Computed values

Task: estimate the DD-r2SCAN result for chromium on the hafnium site in m-HfO2 (total magnetic moment 2 μB for q = +2 and 1 μB for q = +1) (remark: the same atoms are lower as another defect; the host also self-traps holes; from an extrapolated curve; such barriers missed their lab check, and real ones can be far lower).
Answer: classical hole capture barrier at charge +1 from the configuration coordinate diagram 0.03 eV and Marcus activation energy for hole capture by the defect in charge state +1 0.02 eV